DFT results

* Re2S2SeTe (space group P3m1): PBE+D3(BJ) density of states within about 0.2 eV of the Fermi level 0.728 states/eV per atom
* B2 RuAl: DFT (r2SCAN) density of states within about 0.2 eV of the Fermi level 0.757 states/eV per atom, mean Fermi velocity 5.815 10⁵ m/s, Drude plasma energy (mean over directions) 8.038 eV, resistivity times mean free path, ρλ (mean over directions) 5.543 10⁻¹⁶ Ω m²
* zinc blende GaBi (space group F-43m): r2SCAN+D4 density of states within about 0.2 eV of the Fermi level 0.059 states/eV per atom, shear modulus (Hill average) 23.35 GPa, Young's modulus (Hill average) 59.53 GPa, elastic constant C11 65.57 GPa, elastic constant C12 33.22 GPa, elastic constant C44 29.87 GPa
* MoRu (space group R-3m): DFT (r2SCAN) density of states within about 0.2 eV of the Fermi level 0.971 states/eV per atom, mean Fermi velocity 5.867 10⁵ m/s
* Cd2BiCl (space group R3m): DFT-PBE density of states within about 0.2 eV of the Fermi level 0.216 states/eV per atom
* MnPtAgPb (space group F-43m): r2SCAN+rVV10 density of states within about 0.2 eV of the Fermi level 0.334 states/eV per atom, mean Fermi velocity 7.621 10⁵ m/s, spin polarisation near the Fermi level -15.29 %, largest spin moment on one atom 4.203 μB
* AgAuB2C2 (space group P-3m1), under biaxial strain of -3% in the (0001) plane, other dimensions fixed: rev-vdW-DF2 density of states within about 0.2 eV of the Fermi level 0.246 states/eV per atom, energy relative to the unstrained cell 45.21 meV/atom, mean in-plane stress, positive in tension -23.36 GPa
* CuAlAsI (space group R3m), fixed CuAlAsBr cell: PBE+D3 density of states within about 0.2 eV of the Fermi level 0.337 states/eV per atom, mean Fermi velocity 7.844 10⁵ m/s
* WMoP2Br2 (space group P-6m2), at 4 GPa: PBE+D3(BJ) density of states within about 0.2 eV of the Fermi level 0.830 states/eV per atom
* rock-salt TaC (space group Fm-3m): DFT-PBE density of states within about 0.2 eV of the Fermi level 0.315 states/eV per atom, mean Fermi velocity 9.628 10⁵ m/s
* HfVRe (space group Imma), [100] axis strained uniaxially by -1%: optB88-vdW density of states within about 0.2 eV of the Fermi level 0.525 states/eV per atom
* Pt2Ga3 (space group P-3m1): revPBE density of states within about 0.2 eV of the Fermi level 0.233 states/eV per atom